At the PBE level, AlIn3P2AsSb (No. 25) shows a bulk modulus of 53 GPa. According to PBE, the (11-20) facet of CaZrSb2 (No. 166) (6.3 Å thick film) has a density of states within about 0.2 eV of the Fermi level of 0.905 states/eV per atom. According to PBE, Cd2Al3CrS8 (R-3m) has a mean electron effective mass of 0.64 m_e. According to HSE06, Cl substituting for O (site 4 of 6) in Mg3GaAlO6 (R3m) (1 in 24) (remark: doubtful) has a net spin moment of the cell of 1 μB. According to HSE06, the (0001) facet of beta-tin(IV) nitride (6.9 Å thick film) has an electron affinity of 5.36 eV. According to PBEsol, the (11-20) facet of CdHgSe2 (No. 156) (4.3 Å thick film) has an electron affinity of 3.92 eV. At the PBEsol level, HfMoN2 (No. 187) shows a bulk modulus of 316 GPa. At the PBE level, a neutral Li interstitial defect (Li_i) in B3 aluminum antimonide (Sb-rich limit, 32-atom supercell) shows a formation energy of 0.42 eV. At the PET-OMAD-S+D3(BJ) (machine-learned potential) level, Bi2Sb2S3TeSe2 (No. 8) shows a bulk modulus of 42 GPa. According to rVV10, a substitutional P impurity at the Se site (PSe) (site 4 of 4) in WHf3Se8 (No. 25) (1/16 substitution) has a density of states within about 0.4 eV of the Fermi level of 0.427 states/eV per atom. At the PBEsol level, a substitutional Sn impurity at the Si site (SnSi) in orthorhombic platinum silicide (x_Sn = 6.25%) shows a density of states within about 0.4 eV of the Fermi level of 0.241 states/eV per atom. According to PBE, an isolated sheet of MoW2Se3Te3 has a highest zone-centre vibration of the computed cell of 297.9 cm⁻¹. According to PBE+D3(BJ), a neutral F interstitial defect (F_i) in InGaSe2 (No. 187) (supercell of 32 atoms) (remark: doubtful) has a net spin moment of the cell of 0.221 μB and a largest spin moment on one atom of 0.022 μB. According to PBE, Mn2BiSbSe4I2 (No. 8) (remark: doubtful: it includes the strain energy of another functional's geometry) has an energy of mixing from MnSbSe2I and MnBiSe2I in the C2/m structure of 0.314 meV/atom. At the PBEsol level, Pb substituting for Pt in PtPd2 (P-3m1) (11.1% Pb) (remark: doubtful) shows a density of states within about 0.4 eV of the Fermi level of 1.387 states/eV per atom. According to PBEsol, Al3Cu (No. 221) has a density of 4.065 g/cm³, a mean distance to the nearest neighbour of 2.753 Å, a lattice constant a of 3.893 Å, a mean distance from Al to its 12 nearest neighbours of 2.753 Å and a mean distance from Cu to its 12 nearest neighbours of 2.753 Å.